Relaxed structures from a DFT study of the W vacancy on Si-terminated C11b WSi2(101)

They can include metastable forms and reference structures, such as a clean host or a free molecule. Learned potentials proposed many of the starting structures, and made any amorphous part.

A slab (Si84W35), relaxed in r2SCAN with the first 48 atoms held:
119
Lattice="9.6342 -8.4386 0 9.6342 8.4386 0 0 0 24" pbc="T T F"
Si 8.029 -6.575 6.5
Si 11.24 -6.575 6.5
Si 3.211 -2.356 6.5
Si 6.423 -2.356 6.5
Si 9.634 -2.356 6.5
Si 12.846 -2.356 6.5
Si 16.057 -2.356 6.5
Si 4.817 1.863 6.5
Si 8.029 1.863 6.5
Si 11.24 1.864 6.5
Si 14.451 1.864 6.5
Si 9.634 6.083 6.5
Si 9.634 -8.411 7.481
Si 4.817 -4.191 7.481
Si 8.029 -4.191 7.481
Si 11.24 -4.192 7.481
Si 14.451 -4.192 7.481
Si 3.211 0.028 7.481
Si 6.423 0.028 7.481
Si 9.634 0.028 7.481
Si 12.846 0.028 7.481
Si 16.057 0.028 7.481
Si 8.028 4.247 7.481
Si 11.24 4.247 7.481
W 9.634 -5.994 8.475
W 4.817 -1.775 8.475
W 8.028 -1.775 8.475
W 11.24 -1.775 8.475
W 14.451 -1.775 8.475
W 3.211 2.444 8.475
W 6.423 2.444 8.475
W 9.634 2.444 8.475
W 12.846 2.444 8.475
W 16.057 2.444 8.475
W 8.028 6.664 8.475
W 11.24 6.664 8.475
Si 6.423 -3.578 9.47
Si 9.634 -3.578 9.47
Si 12.846 -3.578 9.47
Si 1.606 0.641 9.47
Si 4.817 0.641 9.47
Si 8.028 0.641 9.47
Si 11.24 0.641 9.47
Si 14.451 0.641 9.47
Si 17.663 0.641 9.47
Si 6.423 4.861 9.47
Si 9.634 4.861 9.47
Si 12.846 4.861 9.47
Si 8.03 -5.391 10.45
Si 6.42 -1.167 10.435
Si 9.638 -1.17 10.436
Si 12.845 -1.172 10.441
Si 16.057 -1.164 10.45
Si 14.466 3.044 10.435
Si 8.017 3.055 10.429
Si 11.239 3.051 10.448
Si 9.642 7.279 10.44
Si 11.245 -5.391 10.453
Si 3.195 -1.171 10.466
Si 4.815 3.043 10.46
W 9.635 -7.198 11.445
W 4.828 -2.981 11.425
W 8.036 -2.975 11.429
W 11.229 -2.974 11.429
W 14.436 -2.981 11.412
W 3.213 1.234 11.435
W 6.437 1.249 11.436
W 12.835 1.242 11.425
W 16.057 1.239 11.42
W 9.628 1.251 11.446
W 8.018 5.46 11.443
W 11.218 5.486 11.47
Si 9.642 -4.773 12.448
Si 4.806 -0.561 12.448
Si 8.029 -0.574 12.441
Si 14.458 -0.572 12.433
Si 9.639 3.649 12.415
Si 12.886 3.65 12.401
Si 6.45 -4.804 12.454
Si 12.827 -4.805 12.452
Si 11.245 -0.554 12.456
Si 1.564 -0.538 12.513
Si 17.691 -0.528 12.467
Si 6.442 3.687 12.485
Si 6.426 -2.372 13.436
Si 9.639 -2.355 13.443
Si 12.855 -2.359 13.443
Si 16.048 -2.386 13.406
Si 8.036 1.812 13.383
Si 14.459 1.844 13.431
Si 9.467 5.936 13.423
Si 8.181 -6.653 13.541
Si 3.221 -2.359 13.463
Si 4.824 1.861 13.488
Si 11.235 1.85 13.507
Si 11.1 -6.693 13.572
W 4.819 -4.149 14.33
W 8.042 -4.132 14.338
W 11.242 -4.121 14.347
W 14.433 -4.122 14.32
W 6.449 0.071 14.312
W 12.853 0.07 14.331
W 16.07 0.081 14.316
W 11.27 4.285 14.291
W 3.24 0.064 14.365
W 9.608 0.093 14.352
Si 6.719 2.86 15.098
Si 16.073 2.501 15.246
Si 4.87 -1.73 15.284
Si 8.03 -1.71 15.288
Si 11.255 -1.684 15.272
Si 14.476 -1.735 15.284
Si 3.175 2.49 15.257
Si 12.906 2.511 15.261
Si 9.351 2.701 15.312
Si 9.658 -5.737 15.395
Si 17.894 -1.109 15.354
Si 11.304 6.972 15.531
W 9.581 5.368 15.791

A slab (Si84W35), relaxed in r2SCAN with the first 48 atoms held:
119
Lattice="9.6342 -8.4386 0 9.6342 8.4386 0 0 0 24" pbc="T T F"
Si 8.029 -6.575 6.5
Si 11.24 -6.575 6.5
Si 3.211 -2.356 6.5
Si 6.423 -2.356 6.5
Si 9.634 -2.356 6.5
Si 12.846 -2.356 6.5
Si 16.057 -2.356 6.5
Si 4.817 1.863 6.5
Si 8.029 1.863 6.5
Si 11.24 1.864 6.5
Si 14.451 1.864 6.5
Si 9.634 6.083 6.5
Si 9.634 -8.411 7.481
Si 4.817 -4.191 7.481
Si 8.029 -4.191 7.481
Si 11.24 -4.192 7.481
Si 14.451 -4.192 7.481
Si 3.211 0.028 7.481
Si 6.423 0.028 7.481
Si 9.634 0.028 7.481
Si 12.846 0.028 7.481
Si 16.057 0.028 7.481
Si 8.028 4.247 7.481
Si 11.24 4.247 7.481
W 9.634 -5.994 8.475
W 4.817 -1.775 8.475
W 8.028 -1.775 8.475
W 11.24 -1.775 8.475
W 14.451 -1.775 8.475
W 3.211 2.444 8.475
W 6.423 2.444 8.475
W 9.634 2.444 8.475
W 12.846 2.444 8.475
W 16.057 2.444 8.475
W 8.028 6.664 8.475
W 11.24 6.664 8.475
Si 6.423 -3.578 9.47
Si 9.634 -3.578 9.47
Si 12.846 -3.578 9.47
Si 1.606 0.641 9.47
Si 4.817 0.641 9.47
Si 8.028 0.641 9.47
Si 11.24 0.641 9.47
Si 14.451 0.641 9.47
Si 17.663 0.641 9.47
Si 6.423 4.861 9.47
Si 9.634 4.861 9.47
Si 12.846 4.861 9.47
Si 8.022 -5.38 10.444
Si 11.248 -5.38 10.434
Si 6.42 -1.173 10.443
Si 9.63 -1.174 10.438
Si 12.846 -1.169 10.436
Si 16.059 -1.172 10.447
Si 4.819 3.047 10.438
Si 8.024 3.046 10.435
Si 11.24 3.052 10.44
Si 14.455 3.052 10.447
Si 9.636 7.281 10.442
Si 3.204 -1.171 10.466
W 9.637 -7.182 11.418
W 4.803 -2.98 11.446
W 8.024 -2.981 11.431
W 11.244 -2.978 11.417
W 14.462 -2.983 11.429
W 3.216 1.245 11.436
W 6.425 1.237 11.426
W 9.633 1.226 11.427
W 12.842 1.243 11.424
W 16.057 1.244 11.431
W 8.046 5.469 11.444
W 11.205 5.491 11.481
Si 9.633 -4.768 12.436
Si 12.866 -4.779 12.436
Si 8.02 -0.575 12.441
Si 11.242 -0.569 12.434
Si 14.457 -0.572 12.427
Si 17.691 -0.54 12.429
Si 6.431 3.648 12.435
Si 9.629 3.623 12.424
Si 12.837 3.665 12.45
Si 6.43 -4.787 12.468
Si 4.811 -0.58 12.455
Si 1.611 -0.515 12.47
Si 8.071 -6.605 13.437
Si 11.187 -6.557 13.406
Si 9.631 -2.375 13.448
Si 12.875 -2.359 13.436
Si 14.441 1.869 13.446
Si 6.419 -2.39 13.47
Si 16.106 -2.37 13.503
Si 4.819 1.844 13.455
Si 8.03 1.831 13.452
Si 11.236 1.84 13.455
Si 9.592 6.002 13.48
Si 3.127 -2.349 13.575
W 11.271 -4.114 14.305
W 14.485 -4.135 14.341
W 6.426 0.053 14.337
W 9.634 0.053 14.334
W 12.849 0.07 14.32
W 16.02 0.101 14.3
W 8.037 4.186 14.311
W 11.217 4.19 14.309
W 8.06 -4.192 14.363
W 4.796 -4.145 14.357
W 3.207 0.142 14.367
Si 18.26 -0.728 14.89
Si 4.828 -1.702 15.281
Si 8.035 -1.715 15.297
Si 11.262 -1.694 15.278
Si 14.427 -1.701 15.27
Si 6.433 2.484 15.289
Si 9.623 2.451 15.328
Si 12.85 2.492 15.29
Si 16.051 2.483 15.284
Si 3.242 2.573 15.256
Si 0.97 0.486 15.438
Si 9.776 -5.697 15.485

A slab (Si84W35), relaxed in r2SCAN with the first 48 atoms held:
119
Lattice="9.6342 -8.4386 0 9.6342 8.4386 0 0 0 24" pbc="T T F"
Si 8.029 -6.575 6.5
Si 11.24 -6.575 6.5
Si 3.211 -2.356 6.5
Si 6.423 -2.356 6.5
Si 9.634 -2.356 6.5
Si 12.846 -2.356 6.5
Si 16.057 -2.356 6.5
Si 4.817 1.863 6.5
Si 8.029 1.863 6.5
Si 11.24 1.864 6.5
Si 14.451 1.864 6.5
Si 9.634 6.083 6.5
Si 9.634 -8.411 7.481
Si 4.817 -4.191 7.481
Si 8.029 -4.191 7.481
Si 11.24 -4.192 7.481
Si 14.451 -4.192 7.481
Si 3.211 0.028 7.481
Si 6.423 0.028 7.481
Si 9.634 0.028 7.481
Si 12.846 0.028 7.481
Si 16.057 0.028 7.481
Si 8.028 4.247 7.481
Si 11.24 4.247 7.481
W 9.634 -5.994 8.475
W 4.817 -1.775 8.475
W 8.028 -1.775 8.475
W 11.24 -1.775 8.475
W 14.451 -1.775 8.475
W 3.211 2.444 8.475
W 6.423 2.444 8.475
W 9.634 2.444 8.475
W 12.846 2.444 8.475
W 16.057 2.444 8.475
W 8.028 6.664 8.475
W 11.24 6.664 8.475
Si 6.423 -3.578 9.47
Si 9.634 -3.578 9.47
Si 12.846 -3.578 9.47
Si 1.606 0.641 9.47
Si 4.817 0.641 9.47
Si 8.028 0.641 9.47
Si 11.24 0.641 9.47
Si 14.451 0.641 9.47
Si 17.663 0.641 9.47
Si 6.423 4.861 9.47
Si 9.634 4.861 9.47
Si 12.846 4.861 9.47
Si 8.033 -5.383 10.443
Si 11.235 -5.383 10.443
Si 6.42 -1.171 10.436
Si 9.634 -1.17 10.433
Si 12.848 -1.171 10.436
Si 4.81 3.045 10.438
Si 14.458 3.045 10.438
Si 8.028 3.052 10.442
Si 11.24 3.052 10.442
Si 3.181 -1.163 10.462
Si 16.087 -1.162 10.462
Si 9.634 7.278 10.457
W 4.818 -2.981 11.427
W 8.027 -2.983 11.432
W 11.241 -2.983 11.432
W 14.45 -2.981 11.427
W 6.43 1.239 11.433
W 9.634 1.239 11.433
W 12.839 1.239 11.433
W 3.22 1.254 11.423
W 16.048 1.254 11.423
W 9.634 -7.183 11.451
W 8.043 5.457 11.45
W 11.225 5.457 11.451
Si 6.41 -4.791 12.432
Si 12.858 -4.791 12.432
Si 4.806 -0.552 12.434
Si 8.013 -0.558 12.429
Si 11.255 -0.558 12.429
Si 14.463 -0.553 12.434
Si 6.423 3.645 12.443
Si 12.845 3.645 12.443
Si 9.634 -4.809 12.517
Si 9.634 3.662 12.462
Si 1.471 -0.534 12.614
Si 17.797 -0.534 12.614
Si 3.227 -2.365 13.336
Si 16.041 -2.365 13.336
Si 8.008 -6.611 13.411
Si 11.261 -6.611 13.411
Si 9.634 -2.357 13.37
Si 4.815 1.848 13.449
Si 14.453 1.848 13.449
Si 6.421 -2.39 13.453
Si 12.847 -2.39 13.453
Si 8.019 1.85 13.459
Si 11.249 1.85 13.459
Si 9.634 6.064 13.501
W 3.235 0.06 14.343
W 6.41 0.057 14.346
W 9.634 0.082 14.323
W 12.858 0.057 14.346
W 16.033 0.06 14.343
W 4.812 -4.155 14.361
W 14.457 -4.155 14.361
W 8.022 -4.13 14.355
W 11.246 -4.13 14.355
W 7.995 4.279 14.358
W 11.273 4.279 14.358
Si 8.066 -1.659 15.25
Si 11.202 -1.659 15.25
Si 4.889 -1.727 15.332
Si 14.379 -1.727 15.332
Si 3.229 2.492 15.27
Si 6.411 2.477 15.308
Si 9.634 2.518 15.282
Si 12.857 2.477 15.308
Si 16.039 2.492 15.271
Si 2.249 -1.97 15.465
Si 7.385 6.469 15.465
Si 9.634 -3.557 16.147

A slab (Si84W35), relaxed in r2SCAN with the first 48 atoms held:
119
Lattice="9.6342 -8.4386 0 9.6342 8.4386 0 0 0 24" pbc="T T F"
Si 8.029 -6.575 6.5
Si 11.24 -6.575 6.5
Si 3.211 -2.356 6.5
Si 6.423 -2.356 6.5
Si 9.634 -2.356 6.5
Si 12.846 -2.356 6.5
Si 16.057 -2.356 6.5
Si 4.817 1.863 6.5
Si 8.029 1.863 6.5
Si 11.24 1.864 6.5
Si 14.451 1.864 6.5
Si 9.634 6.083 6.5
Si 9.634 -8.411 7.481
Si 4.817 -4.191 7.481
Si 8.029 -4.191 7.481
Si 11.24 -4.192 7.481
Si 14.451 -4.192 7.481
Si 3.211 0.028 7.481
Si 6.423 0.028 7.481
Si 9.634 0.028 7.481
Si 12.846 0.028 7.481
Si 16.057 0.028 7.481
Si 8.028 4.247 7.481
Si 11.24 4.247 7.481
W 9.634 -5.994 8.475
W 4.817 -1.775 8.475
W 8.028 -1.775 8.475
W 11.24 -1.775 8.475
W 14.451 -1.775 8.475
W 3.211 2.444 8.475
W 6.423 2.444 8.475
W 9.634 2.444 8.475
W 12.846 2.444 8.475
W 16.057 2.444 8.475
W 8.028 6.664 8.475
W 11.24 6.664 8.475
Si 6.423 -3.578 9.47
Si 9.634 -3.578 9.47
Si 12.846 -3.578 9.47
Si 1.606 0.641 9.47
Si 4.817 0.641 9.47
Si 8.028 0.641 9.47
Si 11.24 0.641 9.47
Si 14.451 0.641 9.47
Si 17.663 0.641 9.47
Si 6.423 4.861 9.47
Si 9.634 4.861 9.47
Si 12.846 4.861 9.47
Si 8.023 -5.382 10.44
Si 11.25 -5.385 10.443
Si 6.42 -1.172 10.442
Si 9.64 -1.172 10.444
Si 14.446 3.045 10.445
Si 8.023 3.051 10.441
Si 9.637 7.28 10.428
Si 3.195 -1.177 10.459
Si 12.858 -1.173 10.45
Si 16.047 -1.169 10.46
Si 4.842 3.06 10.457
Si 11.219 3.057 10.461
W 9.638 -7.198 11.439
W 4.816 -2.982 11.435
W 8.031 -2.977 11.428
W 11.238 -2.976 11.437
W 14.447 -2.98 11.417
W 3.219 1.243 11.418
W 6.444 1.235 11.444
W 12.841 1.241 11.437
W 16.052 1.249 11.431
W 8.02 5.473 11.378
W 9.62 1.234 11.455
W 11.216 5.495 11.464
Si 6.412 -4.785 12.448
Si 9.649 -4.767 12.442
Si 4.803 -0.58 12.437
Si 17.648 -0.537 12.41
Si 12.854 -4.776 12.454
Si 8.029 -0.562 12.462
Si 11.257 -0.577 12.46
Si 14.507 -0.601 12.489
Si 1.605 -0.514 12.453
Si 9.511 3.616 12.54
Si 6.517 3.708 12.548
Si 12.823 3.675 12.457
Si 4.818 1.882 13.318
Si 9.486 5.895 13.326
Si 8.114 -6.576 13.418
Si 6.396 -2.369 13.447
Si 12.886 -2.386 13.447
Si 14.467 1.821 13.447
Si 11.253 1.853 13.365
Si 11.197 -6.638 13.453
Si 3.14 -2.369 13.531
Si 9.643 -2.369 13.452
Si 8.006 1.84 13.482
Si 16.403 -2.466 13.716
W 8.019 -4.131 14.317
W 3.248 0.093 14.347
W 6.38 0.055 14.345
W 4.777 -4.162 14.355
W 11.244 -4.189 14.354
W 14.486 -4.148 14.358
W 9.663 0.062 14.372
W 12.856 0.056 14.351
W 16.174 0.086 14.385
W 11.178 4.273 14.364
Si 14.517 -1.715 15.234
Si 16.073 2.535 15.231
Si 11.039 7.099 15.233
Si 4.818 -1.754 15.299
Si 8.008 -1.698 15.283
Si 11.268 -1.746 15.291
Si 3.138 2.482 15.307
Si 12.878 2.491 15.316
W 8.686 6.623 15.411
Si 9.56 -5.671 15.494
Si 5.718 2.199 15.494
Si 10.201 2.263 15.487
Si 18.344 0.55 15.572

A slab (Si84W35), relaxed in r2SCAN with the first 48 atoms held:
119
Lattice="9.6342 -8.4386 0 9.6342 8.4386 0 0 0 24" pbc="T T F"
Si 8.029 -6.575 6.5
Si 11.24 -6.575 6.5
Si 3.211 -2.356 6.5
Si 6.423 -2.356 6.5
Si 9.634 -2.356 6.5
Si 12.846 -2.356 6.5
Si 16.057 -2.356 6.5
Si 4.817 1.863 6.5
Si 8.029 1.863 6.5
Si 11.24 1.864 6.5
Si 14.451 1.864 6.5
Si 9.634 6.083 6.5
Si 9.634 -8.411 7.481
Si 4.817 -4.191 7.481
Si 8.029 -4.191 7.481
Si 11.24 -4.192 7.481
Si 14.451 -4.192 7.481
Si 3.211 0.028 7.481
Si 6.423 0.028 7.481
Si 9.634 0.028 7.481
Si 12.846 0.028 7.481
Si 16.057 0.028 7.481
Si 8.028 4.247 7.481
Si 11.24 4.247 7.481
W 9.634 -5.994 8.475
W 4.817 -1.775 8.475
W 8.028 -1.775 8.475
W 11.24 -1.775 8.475
W 14.451 -1.775 8.475
W 3.211 2.444 8.475
W 6.423 2.444 8.475
W 9.634 2.444 8.475
W 12.846 2.444 8.475
W 16.057 2.444 8.475
W 8.028 6.664 8.475
W 11.24 6.664 8.475
Si 6.423 -3.578 9.47
Si 9.634 -3.578 9.47
Si 12.846 -3.578 9.47
Si 1.606 0.641 9.47
Si 4.817 0.641 9.47
Si 8.028 0.641 9.47
Si 11.24 0.641 9.47
Si 14.451 0.641 9.47
Si 17.663 0.641 9.47
Si 6.423 4.861 9.47
Si 9.634 4.861 9.47
Si 12.846 4.861 9.47
Si 8.032 -5.388 10.44
Si 11.245 -5.392 10.443
Si 3.201 -1.172 10.448
Si 6.421 -1.17 10.441
Si 9.638 -1.168 10.44
Si 12.85 -1.178 10.44
Si 16.055 -1.162 10.434
Si 14.448 3.053 10.435
Si 9.64 7.275 10.443
Si 4.84 3.05 10.473
Si 8.035 3.062 10.45
Si 11.208 3.06 10.458
W 9.639 -7.197 11.429
W 4.819 -2.981 11.428
W 8.038 -2.985 11.435
W 11.234 -2.978 11.433
W 14.452 -2.978 11.439
W 3.221 1.24 11.446
W 6.436 1.246 11.446
W 9.614 1.238 11.445
W 12.84 1.235 11.421
W 16.054 1.245 11.417
W 8.028 5.476 11.428
W 11.242 5.47 11.42
Si 6.42 -4.782 12.44
Si 9.645 -4.791 12.446
Si 12.852 -4.794 12.44
Si 4.823 -0.565 12.444
Si 8.021 -0.568 12.441
Si 11.227 -0.574 12.444
Si 14.435 -0.562 12.432
Si 17.676 -0.548 12.442
Si 12.824 3.67 12.426
Si 1.592 -0.576 12.461
Si 6.501 3.665 12.541
Si 9.491 3.685 12.61
Si 11.239 1.861 13.329
Si 8.041 -6.585 13.438
Si 3.207 -2.372 13.437
Si 16.109 -2.332 13.377
Si 14.425 1.86 13.423
Si 11.251 -6.607 13.463
Si 6.425 -2.375 13.46
Si 9.635 -2.386 13.459
Si 12.857 -2.376 13.456
Si 8.026 1.833 13.474
Si 4.874 1.858 13.52
Si 9.602 6.026 13.453
W 4.797 -4.159 14.324
W 8.033 -4.159 14.343
W 11.244 -4.161 14.335
W 6.43 -0.023 14.311
W 16.037 0.114 14.292
W 11.256 4.28 14.337
W 9.617 -8.398 14.366
W 14.455 -4.1 14.353
W 3.223 0.065 14.358
W 9.653 0.062 14.368
W 12.819 0.078 14.35
Si 9.64 -5.932 15.296
Si 4.799 -1.736 15.283
Si 8.053 -1.734 15.314
Si 11.233 -1.741 15.297
Si 14.436 -1.621 15.271
Si 3.205 2.507 15.278
Si 12.929 2.495 15.321
Si 16.047 2.525 15.273
Si 11.264 6.701 15.278
Si 17.587 -1.373 15.537
Si 10.317 2.24 15.484
Si 6.729 5.054 15.664

A slab (Si84W35), relaxed in r2SCAN with the first 48 atoms held:
119
Lattice="9.6342 -8.4386 0 9.6342 8.4386 0 0 0 24" pbc="T T F"
Si 8.029 -6.575 6.5
Si 11.24 -6.575 6.5
Si 3.211 -2.356 6.5
Si 6.423 -2.356 6.5
Si 9.634 -2.356 6.5
Si 12.846 -2.356 6.5
Si 16.057 -2.356 6.5
Si 4.817 1.863 6.5
Si 8.029 1.863 6.5
Si 11.24 1.864 6.5
Si 14.451 1.864 6.5
Si 9.634 6.083 6.5
Si 9.634 -8.411 7.481
Si 4.817 -4.191 7.481
Si 8.029 -4.191 7.481
Si 11.24 -4.192 7.481
Si 14.451 -4.192 7.481
Si 3.211 0.028 7.481
Si 6.423 0.028 7.481
Si 9.634 0.028 7.481
Si 12.846 0.028 7.481
Si 16.057 0.028 7.481
Si 8.028 4.247 7.481
Si 11.24 4.247 7.481
W 9.634 -5.994 8.475
W 4.817 -1.775 8.475
W 8.028 -1.775 8.475
W 11.24 -1.775 8.475
W 14.451 -1.775 8.475
W 3.211 2.444 8.475
W 6.423 2.444 8.475
W 9.634 2.444 8.475
W 12.846 2.444 8.475
W 16.057 2.444 8.475
W 8.028 6.664 8.475
W 11.24 6.664 8.475
Si 6.423 -3.578 9.47
Si 9.634 -3.578 9.47
Si 12.846 -3.578 9.47
Si 1.606 0.641 9.47
Si 4.817 0.641 9.47
Si 8.028 0.641 9.47
Si 11.24 0.641 9.47
Si 14.451 0.641 9.47
Si 17.663 0.641 9.47
Si 6.423 4.861 9.47
Si 9.634 4.861 9.47
Si 12.846 4.861 9.47
Si 6.421 -1.169 10.441
Si 9.634 -1.171 10.439
Si 12.848 -1.169 10.441
Si 4.812 3.049 10.444
Si 8.023 3.047 10.435
Si 11.245 3.047 10.435
Si 14.457 3.049 10.444
Si 9.634 7.279 10.437
Si 8.027 -5.391 10.456
Si 11.241 -5.391 10.456
Si 3.207 -1.166 10.453
Si 16.062 -1.166 10.453
W 9.634 -7.2 11.445
W 4.815 -2.983 11.435
W 8.03 -2.978 11.427
W 11.239 -2.978 11.427
W 14.454 -2.983 11.435
W 3.217 1.242 11.423
W 6.428 1.241 11.433
W 9.634 1.235 11.433
W 12.84 1.241 11.433
W 16.051 1.242 11.423
W 8.035 5.465 11.433
W 11.233 5.465 11.433
Si 4.803 -0.565 12.444
Si 8.024 -0.565 12.442
Si 11.245 -0.565 12.442
Si 14.465 -0.565 12.444
Si 9.634 3.628 12.431
Si 6.419 3.658 12.446
Si 12.85 3.658 12.446
Si 6.442 -4.801 12.461
Si 9.634 -4.774 12.456
Si 12.826 -4.801 12.461
Si 1.598 -0.524 12.466
Si 17.67 -0.524 12.466
Si 6.407 -2.371 13.448
Si 9.634 -2.359 13.44
Si 12.861 -2.371 13.448
Si 4.806 1.861 13.443
Si 14.462 1.861 13.443
Si 9.635 5.986 13.362
Si 3.186 -2.36 13.498
Si 16.082 -2.36 13.498
Si 8.026 1.848 13.456
Si 11.242 1.848 13.457
Si 8.202 -6.684 13.583
Si 11.065 -6.685 13.584
W 4.798 -4.138 14.348
W 8.025 -4.115 14.343
W 11.244 -4.115 14.343
W 14.47 -4.138 14.348
W 3.216 0.093 14.327
W 6.41 0.077 14.329
W 9.634 0.076 14.336
W 12.858 0.077 14.329
W 16.053 0.093 14.326
W 8.05 4.288 14.312
W 11.219 4.288 14.312
Si 8.346 7.006 15.128
Si 10.924 7.006 15.128
Si 3.195 2.51 15.246
Si 16.073 2.509 15.246
Si 4.824 -1.7 15.276
Si 8.017 -1.684 15.274
Si 11.252 -1.685 15.274
Si 14.444 -1.7 15.276
Si 6.419 2.525 15.269
Si 9.634 2.503 15.288
Si 12.849 2.525 15.269
Si 9.634 -5.702 15.381

A slab (Si84W35), relaxed in r2SCAN with the first 48 atoms held:
119
Lattice="9.6342 -8.4386 0 9.6342 8.4386 0 0 0 24" pbc="T T F"
Si 8.029 -6.575 6.5
Si 11.24 -6.575 6.5
Si 3.211 -2.356 6.5
Si 6.423 -2.356 6.5
Si 9.634 -2.356 6.5
Si 12.846 -2.356 6.5
Si 16.057 -2.356 6.5
Si 4.817 1.863 6.5
Si 8.029 1.863 6.5
Si 11.24 1.864 6.5
Si 14.451 1.864 6.5
Si 9.634 6.083 6.5
Si 9.634 -8.411 7.481
Si 4.817 -4.191 7.481
Si 8.029 -4.191 7.481
Si 11.24 -4.192 7.481
Si 14.451 -4.192 7.481
Si 3.211 0.028 7.481
Si 6.423 0.028 7.481
Si 9.634 0.028 7.481
Si 12.846 0.028 7.481
Si 16.057 0.028 7.481
Si 8.028 4.247 7.481
Si 11.24 4.247 7.481
W 9.634 -5.994 8.475
W 4.817 -1.775 8.475
W 8.028 -1.775 8.475
W 11.24 -1.775 8.475
W 14.451 -1.775 8.475
W 3.211 2.444 8.475
W 6.423 2.444 8.475
W 9.634 2.444 8.475
W 12.846 2.444 8.475
W 16.057 2.444 8.475
W 8.028 6.664 8.475
W 11.24 6.664 8.475
Si 6.423 -3.578 9.47
Si 9.634 -3.578 9.47
Si 12.846 -3.578 9.47
Si 1.606 0.641 9.47
Si 4.817 0.641 9.47
Si 8.028 0.641 9.47
Si 11.24 0.641 9.47
Si 14.451 0.641 9.47
Si 17.663 0.641 9.47
Si 6.423 4.861 9.47
Si 9.634 4.861 9.47
Si 12.846 4.861 9.47
Si 8.029 -5.399 10.444
Si 3.217 -1.173 10.442
Si 6.427 -1.18 10.445
Si 9.624 -1.165 10.444
Si 12.836 -1.156 10.436
Si 16.063 -1.155 10.44
Si 14.457 3.04 10.44
Si 4.822 3.057 10.45
Si 9.643 7.276 10.444
Si 11.239 -5.4 10.456
Si 11.224 3.047 10.459
Si 8.03 3.052 10.455
W 9.653 -7.205 11.438
W 4.829 -2.999 11.43
W 8.03 -2.99 11.439
W 11.219 -2.97 11.423
W 14.427 -2.951 11.394
W 6.416 1.235 11.434
W 12.832 1.237 11.423
W 16.063 1.23 11.432
W 8.045 5.472 11.425
W 11.258 5.463 11.413
W 3.263 1.278 11.489
W 9.583 1.261 11.486
Si 6.413 3.694 12.336
Si 6.432 -4.801 12.446
Si 9.646 -4.806 12.448
Si 12.828 -4.731 12.417
Si 1.625 -0.572 12.435
Si 4.834 -0.596 12.436
Si 11.213 -0.564 12.441
Si 12.84 3.647 12.44
Si 8.004 -0.565 12.458
Si 14.455 -0.59 12.477
Si 17.675 -0.598 12.492
Si 9.598 3.702 12.508
Si 8.055 -6.619 13.448
Si 16.035 -2.531 13.383
Si 3.229 -2.389 13.442
Si 12.833 -2.351 13.382
Si 11.24 1.834 13.403
Si 14.457 1.828 13.422
Si 9.662 6.049 13.404
Si 11.328 -6.6 13.542
Si 6.429 -2.405 13.468
Si 9.626 -2.375 13.455
Si 4.867 1.793 13.563
Si 7.928 1.86 13.605
W 4.814 -4.188 14.345
W 11.268 -4.117 14.335
W 3.241 -0.048 14.321
W 6.414 -0.033 14.345
W 16.056 0.047 14.343
W 12.833 0.066 14.349
W 11.238 4.271 14.349
W 9.673 -8.385 14.379
W 8.049 -4.179 14.351
W 9.609 0.073 14.373
W 6.312 3.665 14.741
Si 13.563 -4.647 15.056
Si 9.66 -5.917 15.274
Si 4.823 -1.786 15.342
Si 8.029 -1.756 15.326
Si 11.219 -1.741 15.285
Si 12.865 2.506 15.274
Si 16.069 2.499 15.262
Si 11.285 6.65 15.289
Si 9.924 2.392 15.355
Si 15.982 -2.481 15.851
Si 17.749 -0.937 15.92
Si 14.331 -0.86 15.988
